Computed values

| Formula | Space group | System | Theory | Remark | Result |
|---|---|---|---|---|---|
| HfTiPt₃Ni₃ | Fmmm, orthorhombic | 3 GPa | DFT-r2SCAN | - | D(E) averaged from about 0.4 eV below to about 0.4 eV above EF 0.447 states/eV per atom |
| V₄MoGe₃ | I4/mcm, tetragonal | - | DFT-PBEsol | - | D(E) averaged from about 0.4 eV below to about 0.4 eV above EF 0.721 states/eV per atom; G_VRH 116.4 GPa; E_Hill 292.1 GPa; C11 406.7 GPa; C12 111.4 GPa; C13 103.0 GPa |
| V3ZrS8 | R-3m | - | rev-vdW-DF2 | - | D(E) averaged from about 0.4 eV below to about 0.4 eV above EF 0.614 states/eV per atom; spin polarization near EF 27.85 %; maximum spin magnetic moment on a single atom 0.655 Bohr magnetons |
| CuSn₂O₃ | P4mm, tetragonal | under uniaxial strain of +1.5% in the [110] direction, other dimensions fixed | r²SCAN+D3(BJ) | - | D(E) averaged from about 0.4 eV below to about 0.4 eV above EF 0.255 states/eV per atom; strain energy Es 1.963 meV atom⁻¹; longitudinal stress in uniaxial tension (+) or compression (−) 2.979 GPa |
| Ti₂O₃ | Ia3̄, cubic | - | PBEsol+SOC | - | D(E) averaged from about 0.4 eV below to about 0.4 eV above EF 0.724 states/eV per atom; maximum spin magnetic moment on a single atom 0.907 Bohr magnetons; maximum absolute site-resolved orbital moment m_orb 0.017 Bohr magnetons |
| Cu₂HgGeS₄ | Ama2, orthorhombic | - | DFT-r2SCAN | - | D(E) averaged from about 0.4 eV below to about 0.4 eV above EF 0.332 states/eV per atom |
| TiN | Pm3̄m, cubic | - | SCAN+rVV10 | - | D(E) averaged from about 0.4 eV below to about 0.4 eV above EF 0.795 states/eV per atom; total energy with respect to the WC structure type 783.0 meV atom⁻¹ |
| La4LuZr3Bi2Sb2 | C2 | - | r²SCAN+D3(BJ)-ATM | - | D(E) averaged from about 0.4 eV below to about 0.4 eV above EF 1.196 states/eV per atom |
| RhSn2 | Cmce | -1% biaxial strain in the (010) plane | DFT (LDA) | - | D(E) averaged from about 0.4 eV below to about 0.4 eV above EF 0.386 states/eV per atom |
| Nb₄TiC₃ | P6₃/mmc, hexagonal | - | WC | - | D(E) averaged from about 0.4 eV below to about 0.4 eV above EF 0.675 states/eV per atom |
| Sc₃Ag₃VS₈ | R3̄m, rhombohedral | at the lattice parameters of Sc₃Ag₃VSe₈ | DFT-r2SCAN | - | D(E) averaged from about 0.4 eV below to about 0.4 eV above EF 0.376 states/eV per atom; spin polarization near EF 50.40 %; maximum spin magnetic moment on a single atom 1.309 Bohr magnetons |
| ordered Mg₀.₅Zn₀.₅Pd | P4/mmm, tetragonal | P4/mmm ordering, 67% unlike pairs | DFT-PBEsol | doubtful: the k-mesh, or the interpolation on it, may be too coarse | D(E) averaged from about 0.4 eV below to about 0.4 eV above EF 0.244 states/eV per atom; configurational energy (Fm3̄m ordering taken as zero) -11.78 meV atom⁻¹ |
| Ni₂Mo | P6₃/mmc, hexagonal | - | DFT-PBEsol | doubtful: the average over energy may be far from the value at the Fermi level itself, and can even change the other way | D(E) averaged from about 0.4 eV below to about 0.4 eV above EF 1.423 states/eV per atom |
| Ti₃Rh₅Al₄ | Pmm2, orthorhombic | at the lattice parameters of Ti₃Co₅Al₄ | DFT-r2SCAN | - | D(E) averaged from about 0.4 eV below to about 0.4 eV above EF 0.493 states/eV per atom |
| Mn₂PtAl₃ | Pmmm, orthorhombic | magnetic configuration: parallel | DFT (LDA) | - | D(E) averaged from about 0.4 eV below to about 0.4 eV above EF 0.736 states/eV per atom; spin polarization near EF -49.32 %; maximum spin magnetic moment on a single atom 1.390 Bohr magnetons |
| WTiSi₂C₄ | P3m1, trigonal | P3m1 ordering, 30% unlike pairs | MS-B86bl | doubtful: the average over energy may be far from the value at the Fermi level itself, and can even change the other way | D(E) averaged from about 0.4 eV below to about 0.4 eV above EF 0.313 states/eV per atom |
| SbB₂N₃ | P6₃/m, hexagonal | - | vdW-DF3-opt2 | - | D(E) averaged from about 0.4 eV below to about 0.4 eV above EF 0.490 states/eV per atom |
| Ce₂PdPt₅Al₄ | Cmmm, orthorhombic | at the lattice parameters of Ca₂PdPt₅Al₄ | rev-vdW-DF2+SOC | doubtful | D(E) averaged from about 0.4 eV below to about 0.4 eV above EF 1.595 states/eV per atom |
| Mg₂FePN₄ | Fmm2, orthorhombic | - | DFT-PBEsol | - | D(E) averaged from about 0.4 eV below to about 0.4 eV above EF 0.295 states/eV per atom; maximum spin magnetic moment on a single atom 3.336 Bohr magnetons |
| CrV2WN4 | P3m1 | P3m1 order with 14% unlike pairs | DFT-r2SCAN | - | D(E) averaged from about 0.4 eV below to about 0.4 eV above EF 0.523 states/eV per atom; relative energy vs. the P6̄m2 ordering with 18% heteroatomic pairs 4.989 meV atom⁻¹ |
| Fe₁₂GaGe₃ | Imm2, orthorhombic | spin polarisation off | DFT-r2SCAN | - | D(E) averaged from about 0.4 eV below to about 0.4 eV above EF 1.913 states/eV per atom |
| Ba₂SrY₃Ag₃Ga₃ | Imm2, orthorhombic | - | DFT-PBEsol | - | D(E) averaged from about 0.4 eV below to about 0.4 eV above EF 0.705 states/eV per atom |
| TaW₄MoAs₆ | P3m1, trigonal | under uniaxial strain of +0.8% in the [0001] direction | DFT-PBEsol | - | D(E) averaged from about 0.4 eV below to about 0.4 eV above EF 0.952 states/eV per atom; strain energy Es 0.774 meV atom⁻¹; longitudinal stress in uniaxial tension (+) or compression (−) 2.175 GPa |
| ZnIrBr₆ | P3̄, trigonal | - | SG4 | - | D(E) averaged from about 0.4 eV below to about 0.4 eV above EF 0.669 states/eV per atom |
| MnFe₈Ni₃ | Pmmm, orthorhombic | at the lattice parameters of MnFe₈Pd₃ | WC | - | D(E) averaged from about 0.4 eV below to about 0.4 eV above EF 1.031 states/eV per atom; spin polarization near EF -46.31 %; maximum spin magnetic moment on a single atom 3.199 Bohr magnetons |
| ordered Ti₀.₈Zr₀.₂Te₂ | P3̄m1, trigonal | - | r²SCAN+D3(BJ) | - | D(E) averaged from about 0.4 eV below to about 0.4 eV above EF 0.450 states/eV per atom |
| Hf₅ZrMnZn₅ | Imm2, orthorhombic | - | DFT-HSE06 | - | D(E) averaged from about 0.4 eV below to about 0.4 eV above EF 0.344 states/eV per atom |
| Co₃Ni₃Ge₂Si₄ | Pm, monoclinic | 16 GPa | MS2 | doubtful: the average over energy may be far from the value at the Fermi level itself, and can even change the other way | D(E) averaged from about 0.4 eV below to about 0.4 eV above EF 0.434 states/eV per atom |
| Ru₂PdNiSiGe₃ | Pm, monoclinic | - | DFT-HSE06 | - | D(E) averaged from about 0.4 eV below to about 0.4 eV above EF 0.211 states/eV per atom |
| TiCr2AlC2 | P63/mmc | at 20 GPa | OFR2 | - | D(E) averaged from about 0.4 eV below to about 0.4 eV above EF 0.586 states/eV per atom; spin polarization near EF 16.08 %; maximum spin magnetic moment on a single atom 0.629 Bohr magnetons |
| CrAu3 | P63/mmc | spins up-down-up-down | optB86b-vdW | - | D(E) averaged from about 0.4 eV below to about 0.4 eV above EF 0.561 states/eV per atom; maximum spin magnetic moment on a single atom 3.719 Bohr magnetons; energy relative to the ferromagnetically initialized state -1.401 meV per Cr atom |
| Ta₆W₅Nb | Immm, orthorhombic | (001) in-plane biaxial strain of -1% | DFT-r2SCAN | - | D(E) averaged from about 0.4 eV below to about 0.4 eV above EF 0.829 states/eV per atom; strain energy Es 3.905 meV atom⁻¹; mean in-plane stress σ∥ (positive = tensile) -3.583 GPa |